β-quartz silicon dioxide, +1% isotropic strain within the (0001) plane by GGA-PBE → mean electron mass 0.52 m_e; vs experiment: SiO2 (amorphous): electron mass = 0.5 m_e (film, tunnelling effective mass, thermally grown thin oxide, Fowler-Nordheim tunnelling)
Hg2STe (space group P3m1), +1% biaxial strain in the (0001) plane by Stillinger-Weber (force field) → energy relative to the unstrained cell 1.341 meV/atom, mean in-plane stress, positive in tension 0.746 GPa
ordered AlP₀.₅As₀.₅ (space group No. 160), [0001] axis strained uniaxially by -1.5% by GFN1-xTB (tight binding) → volume 21.3 Å³/atom
Zn₅CdS₃Se₃ (space group No. 156) by GGA-PBE → lattice constant a 4.002 Å, lattice constant c 19.68 Å, density 4.698 g/cm³, mean distance to the nearest neighbour 2.419 Å